DFT results

Q: What does HSE06 give for ordered Cd0.25Zn0.75Se0.125S0.625Te0.25 (space group Cm, monoclinic)?
A: The volume per atom is 23.8 Å3/atom.

Task: estimate the PBEsol result for PbSrHfS4 (space group Cmmm) (remark: doubtful).
Answer: mh* (harmonic average over directions) 0.947 m_e

Task: estimate the PBEsol result for a neutral vacant Sn site (next to 6 Cu and 2 Ni) in AgCuNiSn (space group R-3m, rhombohedral) (32-atom supercell, elemental reference states) (remark: doubtful).
Answer: formation enthalpy 0.60 eV

Task: estimate the MS2 result for Li substituting for Sc in rocksalt ScS (space group Fm-3m, cubic) (6.25% Li doping).
Answer: average DOS within approximately ±0.4 eV of the Fermi level 0.476 states/eV per atom

Q: What does r2SCAN+rVV10 give for a (11-20)-oriented surface of ScZrPSe (space group R3m, rhombohedral) (9.2 Å thick layer)?
A: The surface energy is 1.60 J m-2.

Task: estimate the SOGGA result for Rb substituting for Cs (9-fold site) in Cs3HSe2O8 phase III (1 in every 6 substituted) (remark: doubtful: it includes the strain energy of another functional's geometry).
Answer: energy of substitution 0.21 eV

Q: What does r2SCAN+SOC give for a neutral Sn-on-Si antisite defect (next to 2 C) in GeSi3C3Sn (space group C2, monoclinic) (supercell of 32 atoms)?
A: The computed largest gap near EF is 0.444 eV and the computed ε(lowest unoccupied) − ε(highest occupied) is 0.444 eV.

Task: estimate the r2SCAN result for a (101)-oriented surface of VWPd4 (space group P4/mmm, tetragonal) (10.6 Å thick layer) (remark: doubtful).
Answer: surface energy 2.06 J m-2

Q: What does HSE06 give for La substituting for Y in Y3Sc2Sb3 (space group P63/mcm, hexagonal) (5.56% La doping)?
A: The average DOS within approximately ±0.4 eV of the Fermi level is 0.616 states/eV per atom.

Q: What does r2SCAN+SOC give for Pt2Cu13 (space group P-1, triclinic) (remark: doubtful: it includes the strain energy of another functional's geometry)?
A: The ΔEf is -0.07 eV atom⁻¹.

Q: What does r2SCAN+SOC give for a (110)-oriented surface of ordered Ba0.5Sr0.5 (space group Fd-3m, cubic) (10.1 Å thick layer)?
A: The surface energy is 0.34 J m-2.

Task: estimate the HISS result for Zr substituting for Nb in NbMo4 (space group I4/m) (1 in 5).
Answer: average DOS within approximately ±0.4 eV of the Fermi level 0.406 states/eV per atom

Q: What does MS0 give for a (100)-oriented film of CaIrP (thickness ≈ 8 Å, indices referred to the ordered cell, La substituted for the outermost Ca)?
A: The average DOS within approximately ±0.2 eV of the Fermi level is 0.512 states/eV per atom.

Task: estimate the HSE06 result for a (110)-oriented surface of CaIrB (space group C2/m, monoclinic) (10.9 Å thick layer).
Answer: computed band gap 0.00 eV

Q: What does r2SCAN+D3(BJ)-ATM give for P substituting for Te (next to 5 La and 1 Te) in La3NTe3 (space group C2/m) (16.7% P)?
A: The net spin magnetic moment per cell is 1 μ_B and the maximum spin magnetic moment on a single atom is 0.362 μ_B.

Q: What does r2SCAN give for Cu substituting for Zn (site 1 of 3) in ordered Cd0.625Zn0.375Se0.75Te0.25 (space group R3m, rhombohedral) (1 in every 9 substituted)?
A: The energy of substitution is 1.42 eV.

Q: What does LDA give for a neutral Cd-on-Ge antisite in Cd2GeSe4 (space group I-4) (35-atom cell, from the pure elements) (remark: doubtful: it includes the strain energy of another functional's geometry)?
A: The formation enthalpy is 1.62 eV.

Task: estimate the vdW-DF-cx result for ordered Mg0.125Hg0.125Zn0.75S0.5Te0.5 (space group Pm, monoclinic) (remark: doubtful: it includes the strain energy of another functional's geometry).
Answer: ΔEf -0.58 eV atom⁻¹

Task: estimate the HSE06+D3(BJ) result for a neutral vacant Nb site in NbSeBr3 (space group P2/c, monoclinic) (40-atom supercell, elemental reference states) (remark: doubtful: it includes the strain energy of another functional's geometry).
Answer: formation enthalpy 4.75 eV

Q: What does PET-OMat-S (machine-learned potential) give for a neutral Cs vacancy in Cs2MoCl4I2 (space group I4/mmm) (36-atom cell, from the pure elements)?
A: The formation enthalpy is 3.65 eV.

Q: What does r2SCAN+SOC give for Sb substituting for Si in CsCl-type RuSi (space group Pm-3m, cubic) (1 in every 16 substituted) (remark: doubtful: the average over energy may be far from the value at the Fermi level itself, and can even change the other way)?
A: The average DOS within approximately ±0.4 eV of the Fermi level is 0.226 states/eV per atom.

Task: estimate the PBEsol result for Pb4CdS5 (space group I4/m, tetragonal).
Answer: volume per atom 24.5 Å3/atom

Q: What does HSE06+D3 give for HfS3 (space group P21/m)?
A: The computed largest gap near EF is 1.928 eV and the computed ε(lowest unoccupied) − ε(highest occupied) is 1.928 eV.
In the lab, HfS3 (P21/m) shows an optical gap of 2.8 eV (ZrSe3 type, optical absorption).

Task: estimate the r2SCAN result for a (110)-oriented film of V3W6Cr2 (thickness ≈ 8 Å, indices referred to the ordered cell, Fe substituted for the outermost Cr).
Answer: average DOS within approximately ±0.2 eV of the Fermi level 0.733 states/eV per atom, spin polarisation in the vicinity of the Fermi level 5.91 % and maximum spin magnetic moment on a single atom 2.960 μ_B